compound & space group & method & result \\
\hline
Pd₆GaAl & P4/mmm & r²SCAN & elastic constant (C11) 210 GPa; elastic constant (C12) 163 GPa; elastic constant (C13) 164 GPa; elastic constant (C33) 209 GPa; elastic constant (C44) 79.2 GPa; elastic constant (C66) 79.1 GPa \\
SrMn(SO4)2 & R-3 & r2SCAN+U & elastic constant (C11) 120 GPa; elastic constant (C12) 47.8 GPa; elastic constant (C13) 43.2 GPa; elastic constant (C33) 80.5 GPa; elastic constant (C44) 40.7 GPa; elastic constant (C14) 9.7 GPa \\